DFT results

formula & case & method & remark & result \\
\hline
aqueous conversion of [Al(HCO3)(OH)(H2O)4]⁺ (octahedral, singlet, ligand bound by 1 O, protonated at O) to [Al(HCO3)(OH)(H2O)3]⁺ (trigonal bipyramidal, singlet, ligand bound by 1 O, protonated at O) & balanced by liquid water; ligand, in any protonation state: carbonate & ωB97M-V/SMD//B3LYP-D4 with no outer waters & not checked against measurements & standard Gibbs free energy change at 25 °C 17.2 kJ/mol \\
gaseous Ta(OH)⁺ & quartet, cation of: hydroxotantalum & ωB97X-D3(BJ) & a ground state's spin is unsure & harmonic vibrational frequency of mode 1 of 4 (ascending order) 390 1/cm; harmonic vibrational frequency of mode 2 of 4 (ascending order) 396 1/cm; harmonic vibrational frequency of mode 3 of 4 (ascending order) 881 1/cm; harmonic vibrational frequency of mode 4 of 4 (ascending order) 3868 1/cm \\
Heusler Au$_2$ScAl & - & r2SCAN & not checked against measurements; the lattice has imaginary phonons at 295 K in one or more functionals & total Fermi surface area, summed over both spins 29.5 Å⁻²; average Fermi velocity 8.29 ×10⁵ m/s; electronic density of states at the Fermi energy, N(E$_F$) 0.457 states/(eV atom) \\
clean TiN(100) surface & tricarbonyl(cycloheptatriene)molybdenum adsorbed on a full inhibitor layer of acetic acid (bound by AcOH → C2H3O2* + ½ H2; 5.6 per nm²), less one molecule per cell,, 1.78 nm² supercell & rev-vdW-DF2//r2SCAN+rVV10 & not checked against measurements & E$_{ads}$ of the molecule (negative = bound) -0.86 eV \\